hydroxylated α-Al2O3(0001), with 15.3 bridging OH per nm², reaction O-H* + (O)2GaMe* → (O)3Ga* + CH4 (later ligand exchange; following O-H* + GaMe3 → O-GaMe2* + CH4 and then O-H* + O-GaMe2* → (O)2GaMe* + CH4; the grafted Ga is bonded to two O and one OH of the surface), 1.37 nm² cell
functional: HSE06-D3(BJ)//r2SCAN+rVV10
remark: not checked against measurements
energy of the separated products relative to the initial state: 0.55 eV
E_adsorbed products − E_reactants, before desorption: 0.36 eV
ΔE_des (gaseous product): 0.20 eV